First-principles data

Formula	Symmetry	System	Theory	Volume [Å³/atom]
Hg2Zn3S2Se3	R3m	-	PET-OMat-S (machine-learned potential)	24.9
Mo₂InC	R3m, no. 160	-	r²SCAN+SOC	14.5
Sc₅GaN₆	Cm, no. 8	-	GGA-PBEsol	13.7
BaPdZn₂In	Imm2, no. 44	2 GPa	BEEF-vdW	23.9
YScO3	P63/mmc	-	SCAN+rVV10	13.4
LaAs2O4Br	P4/mmm	-	LDA	14.8
ordered Sn₀.₂₅Si₀.₇₅	Pmmn, no. 59	biaxially strained by -0.75% in the (010) plane	LDA	22.6
AlSCl	P3m1, no. 156	-	HSE06+D3	24.0
Ta₂MoVS₈	Pmm2, no. 25	-	r²SCAN+D3(BJ)	18.7
In₃Ga₃Sb₂As₃P	Cm, no. 8	-	r²SCAN	27.0
MgCd4Se5	R3m	-1.2% biaxial strain in the (0001) plane	GGA-PBEsol	27.4
MgSc₂Al	Fm3̄m, no. 225	-	LDA	19.6